First-principles data

Calculations on CuAu3 [Pm-3m] with DFT-r2SCAN yield a bulk modulus B0 of 154 GPa.

Calculations on tetragonal PdZnAl4 [I41/amd] with DFT-r2SCAN yield an average Bader charge of Pd of -3.63 e, an average Bader charge of Zn of -2.42 e and an average Bader charge of Al of 1.51 e.

Calculations on monoclinic KCO2N3 [P21/c] with DFT-r2SCAN yield a C11 of 38.1 GPa, a C12 of 9.7 GPa, a C13 of 17.7 GPa, a C22 of 17.2 GPa, a C23 of 12.4 GPa and a C33 of 28.3 GPa.

Calculations on monoclinic Y2CoGeO6 [P21/c] with DFT-HSE06 yield a magnitude of the largest Co magnetic moment within atomic spheres of 2.62 μ_B.